Compound & Symmetry & Case & Method & Calculated band gap E$_{g}$ [eV] & measured \\
\hline
GeSb6S10 & R-3m & +3% biaxial strain in the (0001) plane, other dimensions held & rev-vdW-DF2 & 0.3 & - \\
VSi2 & I4/mmm & on the lattice of VGe2 & WC & 0.0 & unstrained VSi2 (P6222): band gap = 0 eV (a metal, no gap) \\